Simulation summary

monoclinic SnAuPd4 (C2/m) | r2SCAN meta-GGA | minimum first-shell distance around Au: 2.814 Å | first-shell Au bond distance (max.): 2.906 Å
monoclinic AlInAu2S2Se2 (C2), under biaxial strain of -3% in the (010) plane, other dimensions fixed | r2SCAN meta-GGA (remark: doubtful: two programs disagree under PBEsol) | minimum first-shell distance around Au: 2.292 Å | first-shell Au bond distance (max.): 2.410 Å
monoclinic In2NiAgAu2 (C2) | r2SCAN meta-GGA | minimum first-shell distance around Au: 2.599 Å | first-shell Au bond distance (max.): 3.084 Å
monoclinic silver tetrachloroaurate (C2/c) | r2SCAN+D3(BJ) | minimum first-shell distance around Au: 2.306 Å | first-shell Au bond distance (max.): 2.310 Å